Simulation summary

According to DD-RSH-CAM, Pt incorporated on the Y sublattice in bixbyite Y2O3 (24d Wyckoff site with 6 oxygen neighbors, average site–O distance 2.28 Å) has a distance from the Pt atom to its nearest neighbour, O (charge +3) of 1.91 Å, a displacement of the Pt atom from the lattice site (charge +3) of 0.07 Å, a distance from the Pt atom to its nearest neighbour, O (charge +2) of 1.97 Å, a displacement of the Pt atom from the lattice site (charge +2) of 0.04 Å, a distance from the Pt atom to its nearest neighbour, O (charge +1) of 2.06 Å and a displacement of the Pt atom from the lattice site (charge +1) of 0.08 Å.
At the r2SCAN level, a Pt interstitial defect in rhombohedral LaAlO3 in R-3c, #167 shows a distance from the Pt atom to its nearest neighbour, O (charge +3) of 1.95 Å, a distance from the Pt atom to its nearest neighbour, O (charge +2) of 2.00 Å and a distance from the Pt atom to its nearest neighbour, O (charge 0) of 1.92 Å.
At the r2SCAN level, Pt on Mg's site in MgO in Fm-3m shows a distance from the Pt atom to its nearest neighbour, O (charge +2) of 2.04 Å, a displacement of the Pt atom from the lattice site (charge +2) of 0.02 Å, a distance from the Pt atom to its nearest neighbour, O (charge -1) of 2.25 Å, a displacement of the Pt atom from the lattice site (charge -1) of 0.00 Å, a distance from the Pt atom to its nearest neighbour, O (charge -2) of 2.03 Å and a displacement of the Pt atom from the lattice site (charge -2) of 0.87 Å.
According to DD-RSH-CAM, Pt incorporated on the Si sublattice in alpha-quartz SiO2 has a distance from the Pt atom to its nearest neighbour, O (charge -1) of 1.92 Å, a displacement of the Pt atom from the lattice site (charge -1) of 0.15 Å, a distance from the Pt atom to its nearest neighbour, O (charge -2) of 2.00 Å, a displacement of the Pt atom from the lattice site (charge -2) of 0.07 Å, a distance from the Pt atom to its nearest neighbour, O (charge -4) of 2.03 Å and a displacement of the Pt atom from the lattice site (charge -4) of 1.32 Å.
According to HSE06, Pt incorporated on the In sublattice in Ga1 In1 O4 Zn1 in R3m, #160 has a distance from the Pt atom to its nearest neighbour, O (charge +1) of 2.02 Å and a displacement of the Pt atom from the lattice site (charge +1) of 0.02 Å.
At the r2SCAN level, Pt incorporated on the Ta sublattice in B-Ta2O5 shows a distance from the Pt atom to its nearest neighbour, O (charge 0) of 1.90 Å, a displacement of the Pt atom from the lattice site (charge 0) of 0.17 Å, a distance from the Pt atom to its nearest neighbour, O (charge -1) of 1.96 Å, a displacement of the Pt atom from the lattice site (charge -1) of 0.18 Å, a distance from the Pt atom to its nearest neighbour, O (charge -2) of 1.97 Å and a displacement of the Pt atom from the lattice site (charge -2) of 0.16 Å.